First-principles data

Zn<sub>2</sub>TeSe in R3m / r2SCAN+rVV10 / magnetic moment 0.00 μB per atom
stannite Cu<sub>2</sub>CoGeSe<sub>4</sub> / r²SCAN / magnetic moment 0.00 μB per atom
ErAgSn in P-62m / r²SCAN (remark: 4f moments left out) / magnetic moment 0.00 μB per atom
Ca<sub>3</sub>Sn<sub>2</sub>O<sub>7</sub> in Cmcm / r²SCAN / magnetic moment 0.00 μB per atom
RhSnTe in P2<sub>1</sub>/c / r²SCAN / magnetic moment 0.00 μB per atom
Ca<sub>3</sub>MnZr<sub>4</sub>F<sub>24</sub> in Pm-3m / r²SCAN (remark: the magnetic order is undecided) / magnetic moment 0.16 μB per atom
BiZnO<sub>2</sub>Cl in P2<sub>1</sub>/m / r²SCAN / magnetic moment 0.00 μB per atom
Fe13Si2 in P-1 / r²SCAN / magnetic moment 2.17 μB per atom